Formula, Space group, System, Method, Remark, Result
w-SiC with a 180° domain wall on (31-40), -, "an IDB* with a kink every 3½ cells, whose step moves those kinks, at -2% biaxial strain across the polar axis", r2SCAN, not checked against measurements, wall energy 563.4 mJ/m²; barrier for the whole wall to move one step 312.1 mJ/m²; change in polarization across the wall 399.5 μC/cm²
a-In–Ga–Zn–O with cation ratio In:Ga:Zn = 1:4:1, -, "Ga atom (bonded to 4 O at 1.81 to 1.86 Å), defect-free, quenched sample 2", HSE06 on r2SCAN geometries, such values missed their lab check; a learned potential made the glass, quadrupole coupling C_Q of ⁷¹Ga -10.6 MHz
the gas-phase dissociative ionization e⁻ + Ga(OAc)2 → Ga(OAc) + OAc⁺ (rearranged) + 2 e⁻, -, -, r2SCAN-D4//ωB97X-D3(BJ), not checked against measurements, thermochemical threshold energy at 0 K 10.27 eV
S at the Σ7(321)[-111] symmetric tilt GB in bcc Mo, -, "interstitial, 1.08 solute atoms per nm²", r2SCAN, -, "shortest S-Mo distance 2.31 Å; Bader charge of the S solute -1.21 e; expansion normal to the boundary, relative to the clean one 0.14 Å"
reaction Ti(CH3CH(CH3)O)(NH)* → Ti(CH3CH(CH3)OH)N* on N/Ti-terminated TiN(100), -, -, rev-vdW-DF2, this method puts whole depositions too far uphill, reaction energy (each species adsorbed separately) 1.99 eV
silicon (Si), -, "C–vacancy pair (C(Si)–V(Si)), in its lowest form at each charge", HSE06, -, "change in formation energy at a hydrostatic volume change of -1.5% (charge +1, Fermi level at the valence band top) -237 meV; change in formation energy at a hydrostatic volume change of +1.5% (charge +1, Fermi level at the valence band top) 202 meV; change in formation energy at +2% biaxial strain in the (001) plane in the most favourable orientation (charge +1, Fermi level at the valence band top) 433 meV; change in formation energy at +1% strain under uniaxial stress along [110] in the most favourable orientation (charge +1, Fermi level at the valence band top) 41 meV"
a-SiO2 (4.1 OH/nm²), -, "HfI4 adsorbed on a full inhibitor layer of (dimethylamino)trimethylsilane (bound by SiMe3(NMe2) + H* → SiC3H9* + C2H7N; 2.8 per nm²), less one molecule per cell,, 1.45 nm² cell, gas at 10 Pa", transition-state theory on optB88-vdW//r2SCAN+rVV10, not checked against measurements; one patch of a glass that a learned potential made; the slab has a lower form; with estimated vibrations, "log10 of the equilibrium fractional coverage by the intact molecule, ignoring reactions (250 °C) -6.1"
alpha-Al2O3, R-3c, interstitial C, r2SCAN, -, Bader charge of the C atom (defect charge +4) 2.35 e; Bader charge of the C atom (defect charge +2) 0.81 e; Bader charge of the C atom (defect charge 0) -0.41 e; Bader charge of the C atom (defect charge -1) -1.22 e; Bader charge of the C atom (defect charge -2) -1.86 e
net ALD reaction W(CH3)6(g) + 4 SiH3Cl(g) → WSi2(s) + 6 CH3(g) + 6 H2(g) + 2 SiCl2(g), -, -, ωB97M(2) with measured sublimation enthalpies and rev-vdW-DF2's formation energy of the solid, the same calculation in ωB97M-V missed its lab check, reaction enthalpy at 298 K 8.45 eV
amorphous oxide of In and Ga in the atomic ratio 3:1, -, "O atom (bonded to 4 In; 3.29 Å from the defect) at an O vacancy holding two H (charge +2; as one H on metal and a hydroxyl; the missing O was bonded to 3 In; nearest metals In at 1.8 Å, In at 2.2 Å, In at 2.3 Å, In at 3.7 Å and In at 3.7 Å)", HSE06 on r2SCAN geometries, such values missed their lab check; a learned potential made the glass, quadrupole coupling C_Q of ¹⁷O 2.24 MHz
an isolated pair of neutral Te and Ir atoms, -, "lowest electronic state found, classical scattering by the repulsive part of the potential, by centre-of-mass energy", scalar-relativistic LDA, not checked against measurements, momentum-transfer cross section (at 100 eV) 5.59 Å²; momentum-transfer cross section (at 300 eV) 3.75 Å²; momentum-transfer cross section (at 1000 eV) 2.18 Å²; momentum-transfer cross section (at 3000 eV) 1.23 Å²
bare RuAl(110), -, "etch step CCl4(g) → CCl3 (on 1 Ru) + Cl (on 1 Ru), where the CCl3 is held only through its Cl, with no bond from its C to the surface (CCl4 breaking its C-Cl bond), 1.00 nm² cell", transition-state theory on rev-vdW-DF2//r2SCAN+rVV10, not checked against measurements; its electronic state is in doubt; r2SCAN+rVV10's magnetism here may be an artefact, "log10 of the rate constant of crossing the barrier in s⁻¹ (from the adsorbed state, 25 °C) 10.8; log10 of the rate constant of crossing the barrier in s⁻¹ (from the adsorbed state, 250 °C) 11.9"